transition-state theory on optB88-vdW//r²SCAN+rVV10 gives RuO4 adsorbed on a full inhibitor layer of butanoic acid (bound by nPrCOOH → C4H7O2* + ½ H2; 6.3 per nm²) on bare (0001) face of ruthenium (1.57 nm² cell) (remark: not checked against measurements; it binds more strongly between the inhibitors; the adsorbed precursor is ionized, so this holds only at about one per cell; with estimated vibrations) a Arrhenius activation energy of molecular desorption (250 °C) of 0.75 eV, a log10 of the rate constant of molecular desorption in s⁻¹ (150 °C) of 6.5, a log10 of the rate constant of molecular desorption in s⁻¹ (250 °C) of 8.2 and a log10 of the rate constant of molecular desorption in s⁻¹ (350 °C) of 9.3.
transition-state theory on r²SCAN+rVV10 predicts that trihydrido(trimethylamine)aluminium adsorbed on a full inhibitor layer of (dimethylamino)trimethylsilane (bound by SiMe3(NMe2) + H* → SiC3H9* + C2H7N; 0.7 per nm²) on methylated amorphous SiO$_{2}$ with 2.8 Si-CH$_{3}$/nm² and 1.4 OH/nm² (model of SiOCH) (1.45 nm² cell) (remark: not checked against measurements; one patch of a glass that a learned potential made; the slab may have a lower form; with estimated vibrations) has a Arrhenius activation energy of molecular desorption (250 °C) of 0.41 eV, a log10 of the prefactor of molecular desorption in s⁻¹ (250 °C) of 16.4, a log10 of the rate constant of molecular desorption in s⁻¹ (150 °C) of 11.4, a log10 of the rate constant of molecular desorption in s⁻¹ (250 °C) of 12.4 and a log10 of the rate constant of molecular desorption in s⁻¹ (350 °C) of 13.0.
transition-state theory on ωB97M-V//r²SCAN+rVV10 predicts that bis(cyclopentadienyl)ruthenium adsorbed on F-terminated amorphous HfO$_{2}$ (6.7 F nm⁻²) (1.19 nm² cell) (remark: not checked against measurements; one patch of a glass that a learned potential made; the slab has a lower form) has a Arrhenius activation energy of molecular desorption (250 °C) of 1.09 eV, a log10 of the rate constant of molecular desorption in s⁻¹ (150 °C) of 3.8, a log10 of the rate constant of molecular desorption in s⁻¹ (250 °C) of 6.3, a log10 of the rate constant of molecular desorption in s⁻¹ (350 °C) of 8.0 and a log10 of the rate constant of molecular desorption in s⁻¹ (450 °C) of 9.1.
transition-state theory on r²SCAN+rVV10 predicts that bis(ethylbenzene)molybdenum adsorbed on TiN(111) with θ(O) = 1 at the next N sites and θ(H) = 1/3 on top of the O (1.62 nm² cell) (remark: not checked against measurements) has a Arrhenius activation energy of molecular desorption (250 °C) of 1.22 eV, a log10 of the prefactor of molecular desorption in s⁻¹ (250 °C) of 18.5, a log10 of the rate constant of molecular desorption in s⁻¹ (150 °C) of 4.0, a log10 of the rate constant of molecular desorption in s⁻¹ (250 °C) of 6.7, a log10 of the rate constant of molecular desorption in s⁻¹ (350 °C) of 8.6 and a log10 of the rate constant of molecular desorption in s⁻¹ (450 °C) of 9.9.
transition-state theory on r²SCAN+rVV10 gives bis(diethylamino)silane adsorbed on a full inhibitor layer of aniline (bound by aniline → C6H6N* + ½ H2; 2.7 per nm²), less one molecule per cell, on bare (110) face of tungsten (1.48 nm² cell) (remark: not checked against measurements; with estimated vibrations) a Arrhenius activation energy of molecular desorption (250 °C) of 2.68 eV, a log10 of the prefactor of molecular desorption in s⁻¹ (250 °C) of 20.5, a log10 of the rate constant of molecular desorption in s⁻¹ (150 °C) of -11.5, a log10 of the rate constant of molecular desorption in s⁻¹ (250 °C) of -5.4 and a log10 of the rate constant of molecular desorption in s⁻¹ (350 °C) of -1.3.